## monoclinic Be₄Si₃CN₈ [#5], under uniaxial strain of -3.6% in the [001] direction
r2SCAN+D3(BJ) results
strain energy: 18.02 meV per atom
longitudinal stress in uniaxial tension (+) or compression (−): -20.56 GPa

## orthorhombic Li₃Sc₃Ag₃Al₂Ga [#44], +1% (001) biaxial strain, out-of-plane dimension fixed
r2SCAN+D3(BJ)-ATM results
strain energy: 1.891 meV per atom
average in-plane stress (σxx + σyy)/2 (tensile > 0): 1.794 GPa

## hexagonal BaTiAs₂ [#194], under biaxial strain of +2.4% in the (0001) plane
HISS results
remark: doubtful
strain energy: 9.415 meV per atom

## Zn2SeTe [P-4m2], +0.5% uniaxial strain along [001]
CHGNet 0.3.0 (machine-learned potential) results
strain energy: 0.077 meV per atom
longitudinal stress in uniaxial tension (+) or compression (−): 0.168 GPa

## dolomite-type BaB₂SnO₆, under biaxial strain of -0.5% in the (0001) plane
GGA-PBEsol results
strain energy: 0.373 meV per atom
average in-plane stress (σxx + σyy)/2 (tensile > 0): -0.926 GPa

## CdHg3Te4 [Amm2], +5.4% shear strain between [001] and [100]
GGA-PBEsol results
strain energy: 6.179 meV per atom
shear stress: 1.090 GPa

## CN [Pnnm], -1.5% biaxial strain in the (010) plane
r²SCAN results
strain energy: 9.192 meV per atom
average in-plane stress (σxx + σyy)/2 (tensile > 0): -16.33 GPa

## L10 VPt, +4.5% (100) biaxial strain, out-of-plane dimension fixed
PET-OMat-S (machine-learned potential) results
strain energy: 91.65 meV per atom
average in-plane stress (σxx + σyy)/2 (tensile > 0): 20.98 GPa